First-principles data

Task: estimate the rVV10 result for Cu2GeCl6 (space group R-3, no. 148) (remark: without LO-TO splitting).
Answer: top zone-centre optical mode 276 cm-1